DFT results

compound, symmetry, system, functional, "theoretical direct gap E_g,dir [eV]"
LaYO4, P1, +4.5% biaxial strain in the (010) plane, PBEsol, 2.735
MgKPCl6, P312, -, B3PW91, 4.523
orthorhombic SiS2, -, -, r2SCAN+rVV10, 3.446
Mg2PbSnTe4, Pmm2, -, HSE06, 1.401
NaHClBr, Cm, "under biaxial strain of +1.5% in the (100) plane, other dimensions fixed", HISS+SOC, 6.153
InSc2N3, I4/mmm, "under biaxial strain of +2.25% in the (001) plane, other dimensions fixed", B3LYP, 2.125
MgGaAlSeSTe2, P1, +1.5% biaxial strain in the (010) plane, r2SCAN, 2.363
Au4Rb6BrCl, I4/mmm, -, evGW@r2SCAN, 2.775